At the PBEsol ΔSCF on r2SCAN+rVV10 geometries level, a surface Cu atom (bonded to 8 Cu, and to O of the adsorbate; 0.1 Å above the adsorbate-free surface's top heavy atom) beside the adsorbed product of the step CoCp(CO)2 → Co(C5H5)(CO)* + CO* on Cu(100) (clean surface) (coverage 0.99 per nm²) (remark: its lab check passed, but had no case like this; the product may have lower forms) shows a Cu 2p3/2 BE (vs. E<sub>F</sub>, one-point calibration to experiment) of 932.42 eV and a Cu 2p3/2 CLS relative to the substrate component of -0.39 eV.